Computed values

According to DFT (LDA), Rb2YGaBr6 [R-3, no. 148] has a formation energy of -1.9 eV/atom. At the PBE0 level, ordered Mg0.4Zn0.6O [R3m, no. 160] shows a calculated band gap E_g of 3.8 eV. When Mg0.4Zn0.6O (alloy, wurtzite, P63mc) is measured, the optical gap is 4.35 eV (film, 298 K, approximate, excitonic absorption edge, barrier layers, optical transmittance). At the DFT-r2SCAN level, WAg5 [R32] shows a lowest zone-centre optic mode frequency (negative when imaginary) of 55.98 cm-1. At the rVV10 level, SnBi4S7 [P-3m1, no. 164] shows a lowest zone-centre optic mode frequency (negative when imaginary) of 17.83 cm-1.